Calculations on N_O in a-InGaZnO₄ (site: O, original bonds: O–Ga 1.85 Å, O–Ga 1.86 Å, O–Zn 2.11 Å) with HSE06 (relaxed in HSE06) (remark: a learned potential made the glass; not checked against measurements, and a related check on crystals missed; one site in one model; includes a lasting rearrangement of the glass) yield a transition level below conduction band (+1/0) of 0.67 eV, a transition level above valence band (+1/-1) of 1.62 eV and a transition level above valence band (+1/0) of 1.73 eV.

With DD-PBE0, we obtain for a-InGaZnO (In:Ga:Zn = 3:1:2) with one O atom replaced by N (host O site with Ga/Zn/In/In neighbours originally at 1.88/1.98/2.11/2.27 Å) (remark: a learned potential made the glass; not checked against measurements, and a related check on crystals missed; one site in one model; may include the glass's own relaxation) a transition level below conduction band (+1/-1) of 1.25 eV and a transition level above valence band (+1/-1) of 1.69 eV.

With HSE06, we obtain for oxygen interstitial in a-Ga₂O₃ (site that at defect charge 0 hosts a peroxo group, with two O–Ga bonds of 1.93 and 1.96 Å from one O and two of 2.03 and 2.12 Å from the other) (remark: a learned potential made the glass; not checked against measurements, and a related check on crystals missed; a single hole may be bound too weakly; one site in one model; a lower form of another sort isn't counted) a transition level below conduction band (0/-1) of 1.23 eV, a transition level below conduction band (-1/-2) of 2.31 eV, a transition level above valence band (0/-1) of 2.21 eV and a transition level above valence band (-1/-2) of 1.13 eV.

Calculations on a defect of charge +2 consisting of holes self-trapped as a peroxide in an amorphous oxide of indium, gallium and zinc in the atomic ratio 4:1:1 (on atoms within a few angstroms of one oxygen site at the valence band top, originally bonded to zinc at 1.92 and 1.92 Å and indium at 2.04 Å) with DD-PBE0 (remark: a learned potential made the glass; not checked against measurements, and a related check on crystals missed; one site in one model) yield a transition level below conduction band (+2/0) of 1.60 eV and a transition level above valence band (+2/0) of 1.52 eV.

Calculations on a-InGaZnO (In:Ga:Zn = 2:3:1) with one O atom replaced by N (on O site, pre-defect bond distances to Ga/In/In = 1.83/2.01/2.33 Å) with HSE06 (remark: a learned potential made the glass; not checked against measurements, and a related check on crystals missed; the RPA puts such levels lower in energy; one site in one model) yield a transition level below conduction band (+1/-1) of 1.15 eV.

Calculations on N_O in amorphous In-Zn oxide (In:Zn = 2:1) (site: O, original first shell: 3 In at 2.09/2.22/2.25 Å + 1 Zn at 2.47 Å) with DD-PBE0 (remark: a learned potential made the glass; not checked against measurements, and a related check on crystals missed; a single hole may be bound too weakly; one site in one model; includes a lasting rearrangement of the glass) yield a transition level below conduction band (0/-1) of 1.23 eV and a transition level above valence band (0/-1) of 1.29 eV.

Calculations on N_O in amorphous Ga-Zn oxide (Ga:Zn = 1:1) (on O site, pre-defect bond distances to Ga/Zn/Zn = 1.80/1.85/1.96 Å) with DD-PBE0 (remark: a learned potential made the glass; not checked against measurements, and a related check on crystals missed; a single hole may be bound too weakly; one site in one model) yield a transition level below conduction band (+1/0) of 2.07 eV, a transition level below conduction band (0/-1) of 1.52 eV, a transition level above valence band (+1/0) of 2.28 eV and a transition level above valence band (0/-1) of 2.83 eV.

Calculations on interstitial O in amorphous In-Ga-Zn oxide (In:Ga:Zn = 1:2:1) (at a site where it rests at charge 0 as a peroxide ion, with O bonded to In at 2.11 Å, Zn at 2.11 Å, and O bonded to Ga at 1.85 Å, In at 2.32 Å) with HSE06 (remark: a learned potential made the glass; not checked against measurements, and a related check on crystals missed; the RPA puts such levels lower in energy; one site in one model) yield a transition level below conduction band (0/-2) of 1.34 eV.

With r²SCAN, we obtain for N on O's site in amorphous Ga-Zn oxide (Ga:Zn = 1:5) (at an O site originally bonded to Ga at 1.84 Å, Zn at 1.96 Å, Zn at 2.06 Å, Zn at 2.15 Å) (remark: a learned potential made the glass; not checked against measurements, and a related check on crystals missed; a single hole may be bound too weakly; one site in one model) a transition level below conduction band (+1/0) of 1.33 eV, a transition level below conduction band (0/-1) of 1.08 eV, a transition level above valence band (+1/0) of 0.00 eV and a transition level above valence band (0/-1) of 0.25 eV.

Calculations on N_O in amorphous In-Zn oxide (In:Zn = 1:1) (on a threefold-coordinated O site with In neighbors at 2.08, 2.12 and 2.15 Å in the pristine host) with HSE06 (remark: a learned potential made the glass; not checked against measurements, and a related check on crystals missed; the RPA puts such levels lower in energy; one site in one model; may include the glass's own relaxation; includes a lasting rearrangement of the glass) yield a transition level below conduction band (+1/-1) of 0.88 eV.

Calculations on N_O in amorphous In-Zn oxide (In:Zn = 1:5) (O site originally coordinated by two Zn at 2.00 and 2.11 Å and two In at 2.15 and 2.21 Å) with DD-PBE0 (remark: a learned potential made the glass; not checked against measurements, and a related check on crystals missed; a single hole may be bound too weakly; one site in one model) yield a transition level below conduction band (+1/0) of 0.58 eV, a transition level below conduction band (0/-1) of 0.80 eV, a transition level above valence band (+1/0) of 2.32 eV and a transition level above valence band (0/-1) of 2.10 eV.

Calculations on interstitial H in amorphous In-Ga oxide (In:Ga = 1:1) (180-atom sample no. 3) with DD-PBE0 (remark: a learned potential made the glass; not checked against measurements) yield a transition level below conduction band (+1/-1, between each charge's most stable site, counting only the hydride at -1) of -0.68 eV and a transition level below conduction band (+1/-1, between each charge's most stable site) of -0.32 eV.

Calculations on interstitial oxygen in amorphous indium gallium zinc oxide (In:Ga:Zn = 5:1:3) (site relaxing to a peroxide at q = 0, with O–Ga = 1.87 Å and O–In = 2.20 Å on one O, O–Zn = 1.98 and 2.07 Å on the other) with HSE06 (relaxed in HSE06) (remark: a learned potential made the glass; not checked against measurements, and a related check on crystals missed; one site in one model) yield a transition level below conduction band (0/-1) of 0.31 eV, a transition level below conduction band (-1/-2) of 0.77 eV, a transition level above valence band (0/-2) of 1.62 eV, a transition level above valence band (0/-1) of 1.85 eV and a transition level above valence band (-1/-2) of 1.39 eV.

Calculations on neighbouring C_B + V_N pair in unsupported monolayer h-BN with r2SCAN+rVV10 (remark: the conduction band edge is a weakly bound state; an unsure charge correction; such values missed their lab check) yield a transition level below conduction band (-1/-2) of -0.42 eV.

With DD-PBE0, we obtain for a-InGaZnO (In:Ga:Zn = 2:1:1) with one O atom replaced by N (first shell of the O site before the defect is introduced: Zn at 1.97 Å, In at 2.16, 2.18 and 2.26 Å) (remark: a learned potential made the glass; not checked against measurements, and a related check on crystals missed; one site in one model) a transition level below conduction band (+1/-1) of 1.31 eV and a transition level above valence band (+1/-1) of 1.93 eV.

Calculations on an O vacancy in amorphous In-Ga-Zn oxide (In:Ga:Zn = 10:1:1) (177-atom sample no. 2) with HSE06 (remark: a learned potential made the glass; not checked against measurements; the RPA puts such levels lower in energy) yield a transition level below conduction band (+2/0, between each charge's most stable site) of -0.68 eV.